Calculated properties

formula & system & functional & remark & mass-weighted lattice relaxation ΔQ between the +3 and +2 charge states [amu^½ Å] & largest shift in atomic position between the relaxed +3 and +2 charge states [Å] \\
\hline
baddeleyite-type HfO₂ & Irᵢ, net magnetization 0 μB (q = +3), 1 μB (q = +2) & HISS & an unsure charge correction & 4.45 & 0.53 \\